| Crystal | Symmetry | Functional | Heat of formation [eV atom⁻¹] |
|---|---|---|---|
| MgZrSe3 | P21/m | r2SCAN+rVV10 | -1.52 |
| GaO3Ti | No. 55 | r2SCAN+U | -2.66 |
| F7InPd2 | No. 15 | r²SCAN | -1.90 |
| CO6Zr2 | No. 2 | r2SCAN+rVV10 | -2.95 |